Calculated properties

Formula, Space group, Case, Functional, Remark, Result, experiment
Ni4PtFeMn4 (110), P4/m, 14.1 Å slab, PBEsol, "doubtful: the cells may differ in a second way, such as a distortion that only some of them made, so their differences needn't come from the stated change", surface energy γ 2.2 J/m2, -
ScCo2ZnGe2, P-3m1, "Cd substituting for Zn, 1 in 6", r²SCAN, -, lattice parameter a 3.996 Å; lattice parameter c 6.282 Å; mean distance between the dopant and its 14 nearest neighbours 2.735 Å; per-atom volume change ΔV/V_0 1.323 %, -
MnO, R-3m, "Ag substituting for Mn, under -3.6% of biaxial strain in the (0001) plane, 1 in 14", r²SCAN, doubtful: it includes the strain energy of another functional's geometry, substitution energy E_sub 3.2 eV, -
GaCuMg4, I422, "In substituting for Mg, 1-in-16 replacement", HSE06, -, density of states within about 0.4 eV of the Fermi energy 0.325 states/eV per atom, -
AgAuZrMg, F-43m, "neutral antisite Zr on the Mg sublattice, 32-atom host supercell, chemical potentials taken from the elemental phases", PBEsol, -, E_f 1.1 eV, -
Zn3Pt7Pd, Cm, -, PBEsol, -, volume per atom 15 Å^3/atom, -
SiTe, Cmc21, -, HSE06+D3, -, computed VBM–CBM gap 1.0 eV, "SiTe (amorphous): optical gap = 1.24 eV (mobility edge to mobility edge transition, pump-probe reflectivity)"
monoclinic barium bismuth oxide, C2/m, "Mo substituting for Bi (site 1 of 2), 1-in-6 replacement", HSE06, -, density of states within about 0.4 eV of the Fermi energy 0.085 states/eV per atom, -
ordered Ge0.5Si0.5O2, Cmmm, -, HSE06, -, computed E_g^dir 5.383 eV, -
ZnCa, Pm-3m, -, optB86b-vdW, -, computed VBM–CBM gap 0.0 eV, -
Al3PdY3Si2, -, "(10-10) surface slab, with a thickness of about 12 Å, orientation given in the ordered crystal's own axes", PBEsol, -, density of states within about 0.2 eV of the Fermi energy 0.310 states/eV per atom, -
silyl rubidium (RbSiH3), P21/m, -, LAK, -, computed maximum gap around the Fermi energy 2.352 eV; computed energy gap between occupied and unoccupied states 2.352 eV, -